{"compound": "CaGa4O7 (calcium gallium oxide)", "space_group": "C2/c", "system": "gallium-site lead (site 2 of 2), 1-in-8 replacement", "method": "PBEsol+D3", "remark": "doubtful: it includes the strain energy of another functional's geometry", "substitution energy [eV]": 3.59}